{"formula": "bare Mo(110) versus amorphous SiO2 with 4.1 OH per nm²", "case": "initial uptake of MoOCl4 after the inhibitor (dimethylamino)trimethylsilane (100 Pa; a layer with a one-molecule gap in each cell wherever it stays), precursor at 10 Pa", "xc": "transition-state theory on optB88-vdW//r2SCAN+rVV10 (no better than guessing on published processes)", "remark": "r2SCAN+rVV10 missed its lab check on sticking probabilities; first steps on ideal surfaces, not a film's selectivity; one patch of a glass that a learned potential made; the slab has a lower form; this approach missed its lab check on selectivity; uptake on Mo(110) may be too high", "log10 uptake rate on Mo(110) minus log10 uptake rate on SiO₂ at 250 °C": 6.2}
{"formula": "gas-phase oxidative addition Ru(chd)(CO)2 + HI → RuH(chd)I(CO)2", "case": "chd: 1,3-cyclohexadiene", "xc": "PW6B95-D3(BJ)//ωB97X-D3(BJ)", "remark": "the same calculation in ωB97M-V missed its lab check on transition metals' reaction enthalpies; a species has a lower, rearranged form; the path may end in a higher isomer of the product", "reaction enthalpy ΔH_r (298 K) [kJ/mol]": -139.4}
{"formula": "amorphous phase of InGaZnO₄ (3 K/ps quench)", "case": "O atom (bonded to 2 In, 1 Ga and 1 Zn; 3.76 Å from the defect) at interstitial H (charge -1; as a hydroxyl; nearest metals Zn at 2.3 Å, Ga at 2.3 Å, In at 2.5 Å, Ga at 2.8 Å and In at 2.8 Å)", "xc": "HSE06 on r2SCAN geometries", "remark": "such values missed their lab check; a learned potential made the glass; it may ionize in a larger cell; metals trap two of the electrons, and in HSE06 such forms are almost never as stable as charge +1", "NQCC C_Q for ¹⁷O [MHz]": 1.75}
{"formula": "polar orthorhombic (Pca21) ZrO2 with Sn on 6.25% of the cation sites and uncompensated vacancies on 1.56% of the O sites", "case": "stress-free, one quasi-random Zr30Sn2O63 cell", "xc": "r2SCAN+rVV10", "remark": "not checked against measurements", "mean static relative permittivity at constant strain": 25.6, "average high-frequency dielectric constant ε_∞": 5.14, "κ along the long axis a (static, fixed strain)": 21.6, "clamped static relative permittivity along b": 26.8, "low-frequency dielectric constant along [001], the polar axis, at constant strain": 28.5}